Q: What does r2SCAN+rVV10 give for the (001) surface of Ag3BiTe4 (C2/m) (ending in half a plane of AgBi over Te)?
A: The outer atoms move out from slab middle (Ag) is -1.89 Å and the outer atoms move out from slab middle (Bi) is 0.04 Å.

Task: estimate the r2SCAN meta-GGA result for a (100) slab of MgCuAs (P4/nmm) (outermost layer a half layer of MgCuAs, subsurface MgCuAs).
Answer: outer atoms move out from slab middle (Mg) -0.40 Å, outer atoms move out from slab middle (As) 0.11 Å and outer atoms move out from slab middle (Cu) -0.32 Å

Q: What does r2SCAN+U give for the (10-14) surface of La2FeAlO6 (R-3) (ending in 2 O over La2FeAlO2)?
A: The outer atoms move out from slab middle (O) is -0.24 Å.

Q: What does r2SCAN meta-GGA give for the (10-1) surface of Sr2TmSbO6 (P21/c) (ending in O over O and O)?
A: The outer atoms move out from slab middle (O) is -0.36 Å.

Task: estimate the r2SCAN meta-GGA result for a (10-1) slab of SrCaSiO<sub>4</sub> (strontium calcium orthosilicate) (P2<sub>1</sub>/m) (outermost layer Ca, subsurface O).
Answer: outer atoms move out from slab middle (Ca) -0.14 Å

Q: What does r2SCAN meta-GGA give for a (111) slab of LiBa<sub>2</sub>Cu<sub>3</sub>O<sub>6</sub> (Fmmm) (outermost layer O, subsurface LiCu<sub>2</sub>O<sub>3</sub>)?
A: The outer atoms move out from slab middle (O) is -0.47 Å.

Q: What does r2SCAN meta-GGA give for a (010) slab of Sr<sub>3</sub>Ca<sub>3</sub>Au<sub>4</sub> (Amm2) (outermost layer a half layer of Ca, subsurface Sr)?
A: The outer atoms move out from slab middle (Ca) is 0.01 Å.

Task: estimate the r2SCAN+U result for a (100) slab of ZnMnSi<sub>2</sub>O<sub>6</sub> (C2/c) (outermost layer O, subsurface O, Si, a half layer of O and ZnMn).
Answer: outer atoms move out from slab middle (O) -2.51 Å

Q: What does r2SCAN meta-GGA give for the (101) surface of ScAg4 (I4/m) (ending in Ag over Ag and Sc)?
A: The outer atoms move out from slab middle (Ag) is -0.10 Å.

Task: estimate the r2SCAN meta-GGA result for a (101) slab of Sr<sub>3</sub>Lu<sub>2</sub>O<sub>6</sub> (I4/mmm) (outermost layer O, subsurface Lu).
Answer: outer atoms move out from slab middle (O) -0.05 Å

Q: What does r2SCAN meta-GGA give for a (10-11) slab of corundum-type divanadium trioxide (outermost layer O, subsurface V, O and V)?
A: The outer atoms move out from slab middle (O) is 0.02 Å.

Task: estimate the r2SCAN meta-GGA result for a (110) slab of TmNiBi (F-43m) (outermost layer TmNiBi, subsurface TmNiBi).
Answer: outer atoms move out from slab middle (Bi) 0.19 Å, outer atoms move out from slab middle (Tm) -0.10 Å and outer atoms move out from slab middle (Ni) -0.20 Å

Q: What does r2SCAN meta-GGA give for the (112) surface of ZnBeSe2 (P-4m2) (ending in Se over ZnBe)?
A: The outer atoms move out from slab middle (Se) is 0.13 Å.

Task: estimate the r2SCAN+rVV10 result for the (001) surface of K2CdSb(SH)S3 (P-1) (ending in H over S, K and Cd).
Answer: outer atoms move out from slab middle (H) -0.08 Å

Q: What does r2SCAN meta-GGA give for a (001) slab of Fe<sub>6</sub>GeSi (P4/mmm) (outermost layer a half layer of FeGe, subsurface 2 Fe)?
A: The outer atoms move out from slab middle (Fe) is -0.14 Å and the outer atoms move out from slab middle (Ge) is -0.01 Å.

Task: estimate the r2SCAN meta-GGA result for a (112) slab of NdNiAl<sub>4</sub> (Cmcm) (outermost layer Al, subsurface Ni).
Answer: outer atoms move out from slab middle (Al) -0.07 Å

Q: What does r2SCAN+rVV10 give for the (10-10) surface of hexagonal Na3Bi (P63/mmc) (ending in half a plane of Na over Na2Bi)?
A: The outer atoms move out from slab middle (Na) is -0.07 Å.

Task: estimate the r2SCAN meta-GGA result for the (100) surface of HfRh3B (Pm-3m) (ending in half a plane of HfRh over Rh2B).
Answer: outer atoms move out from slab middle (Hf) -0.44 Å and outer atoms move out from slab middle (Rh) 0.15 Å

Task: estimate the r2SCAN meta-GGA result for a (001) slab of NiPdTe (Pnma) (outermost layer Te, subsurface Pd).
Answer: outer atoms move out from slab middle (Te) -0.14 Å

Task: estimate the r2SCAN+rVV10 result for a (101) slab of BaMnBiF (P4/nmm) (outermost layer Ba, subsurface MnF).
Answer: outer atoms move out from slab middle (Ba) -0.27 Å

Task: estimate the r2SCAN meta-GGA result for the (100) surface of C15 ScIr2 (Fd-3m) (ending in half a plane of Ir over Sc).
Answer: outer atoms move out from slab middle (Ir) -0.13 Å

Q: What does r2SCAN meta-GGA give for a (101) slab of Zr<sub>2</sub>TiAg (P4/mmm) (outermost layer a half layer of Ti, subsurface Zr)?
A: The outer atoms move out from slab middle (Ti) is -0.22 Å.

Q: What does r2SCAN meta-GGA give for the (101) surface of TmNiGe (Pnma) (ending in Tm2NiGe over NiGe)?
A: The outer atoms move out from slab middle (Ni) is -0.47 Å, the outer atoms move out from slab middle (Tm) is -0.06 Å and the outer atoms move out from slab middle (Ge) is -0.08 Å.

Task: estimate the r2SCAN+rVV10 result for the (100) surface of Ba2MnS3 (Pnma) (ending in Ba over S (out of MnS), Ba, S, Mn (out of MnS) and S).
Answer: outer atoms move out from slab middle (Ba) -0.21 Å